- the second transition state in the aqueous oxidation of the Si-Si bond of SiHF2-SiH3 (a cluster model of silicon) by H2O2 with F⁻, 3 further explicit waters, etchant at 1 mol/L, its parts already together, multistep oxidation; at this point: 3 H transfers: B3LYP-D4/C-PCM Si-Si distance (bond to the leaving group) 2.359 Å, magnitude of the imaginary frequency 602 cm-1